Calculated properties

At the r2SCAN meta-GGA level, Zr4WC5 (space group No. 166) shows a D(E) averaged from about 0.2 eV below to about 0.2 eV above EF of 0.211 states/eV per atom.

According to DFT-LDA, ordered Ga0.5In0.5Sb (space group No. 156) ((0001) in-plane biaxial strain of +2%) has a D(E) averaged from about 0.2 eV below to about 0.2 eV above EF of 0.043 states/eV per atom and a mean in-plane stress σ∥ (positive = tensile) of 1.983 GPa.